At the TPSS level, HfZrS3O in #38 (remark: doubtful: it includes the strain energy of another functional's geometry) shows a ΔH_mix relative to HfZrO4 (Cmmm) and HfZrS4 (Cmmm) of 50.53 meV atom⁻¹.